{"compound": "BaPtP2", "space_group": "P2/m", "system": "neutral Pt-on-P antisite, 32-atom cell, from the pure elements", "method": "GGA-PBEsol", "formation energy [eV]": 1.3}
{"compound": "In3Ga4As7", "space_group": "R3", "system": "neutral In_i defect, pure-element reservoirs, 28-atom supercell", "method": "GGA-PBEsol", "remark": "doubtful", "formation energy [eV]": 2.5}
{"compound": "LaCu2F8", "space_group": "I422", "system": "neutral V_Cu defect, pure-element reservoirs, 33-atom supercell", "method": "DFT-LDA", "remark": "doubtful: it includes the strain energy of another functional's geometry", "formation energy [eV]": 6.4}
{"compound": "TiSbTe", "space_group": "C2/m", "system": "neutral Sb vacancy, 30-atom cell, from the pure elements", "method": "r²SCAN+D3(BJ)", "remark": "doubtful: it includes the strain energy of another functional's geometry", "formation energy [eV]": 1.2}
{"compound": "ZrTiW2Si8", "space_group": "C222", "system": "neutral Ti-on-Si antisite (next to 5 Si, 1 Ti, 3 W and 1 Zr), 24-atom cell, from the pure elements", "method": "OFR2", "remark": "doubtful: it includes the strain energy of another functional's geometry", "formation energy [eV]": 0.5}
{"compound": "Sn3Si13", "space_group": "Cm", "system": "neutral V_Si defect (site 5 of 13), 32-atom supercell, Si-rich conditions", "method": "HSE", "remark": "doubtful: it includes the strain energy of another functional's geometry", "formation energy [eV]": 2.2}
{"compound": "NbFeCo4", "space_group": "F-43m", "system": "neutral Co-on-Fe antisite, 24-atom cell, from the pure elements", "method": "MACE-MPA-0 (machine-learned potential)", "formation energy [eV]": 0.3}
{"compound": "Ca2Ir4NiP3", "space_group": "P-4m2", "system": "neutral O interstitial, 30-atom cell, from the pure elements", "method": "r²SCAN+rVV10", "formation energy [eV]": -0.9}
{"compound": "HfZr3P4", "space_group": "Pm-3m", "system": "neutral C_i defect, pure-element reservoirs, 32-atom supercell", "method": "r²SCAN+SOC", "remark": "doubtful", "formation energy [eV]": 3.3}
{"compound": "BaCu2GeS4", "space_group": "P3121", "system": "neutral V_S defect (site 2 of 2), pure-element reservoirs, 24-atom supercell", "method": "HSE", "remark": "doubtful: it includes the strain energy of another functional's geometry", "formation energy [eV]": 2.0}
{"compound": "Cu2PdSn", "space_group": "Pmn21", "system": "neutral Pd-on-Cu antisite (site 2 of 2), 32-atom cell, from the pure elements", "method": "GGA-PBEsol", "formation energy [eV]": -0.6}
{"compound": "Y4BiAs2Se", "space_group": "P2/m", "system": "neutral V_As defect (site 1 of 2), pure-element reservoirs, 32-atom supercell", "method": "GGA-PBEsol", "formation energy [eV]": 3.8}
{"compound": "In3Ga3N4As2", "space_group": "Cm", "system": "neutral Ga-on-In antisite (next to 1 N), 36-atom cell, from the pure elements", "method": "r²SCAN", "formation energy [eV]": -1.0}
{"compound": "Sn2Ge2STe3", "space_group": "Pm", "system": "neutral S_Te defect (next to 2 Ge and 1 Sn), pure-element reservoirs, 32-atom supercell", "method": "HSE", "remark": "doubtful: it includes the strain energy of another functional's geometry", "formation energy [eV]": -0.2}
{"compound": "InGaAl2N4", "space_group": "I-42m", "system": "neutral Ga_Al defect, pure-element reservoirs, 32-atom supercell", "method": "HSE", "remark": "doubtful: it includes the strain energy of another functional's geometry", "formation energy [eV]": 1.8}
{"compound": "Hf2WIrO8", "space_group": "Cmmm", "system": "neutral V_Hf defect, pure-element reservoirs, 24-atom supercell", "method": "r²SCAN+D3(BJ)-ATM", "formation energy [eV]": 8.9}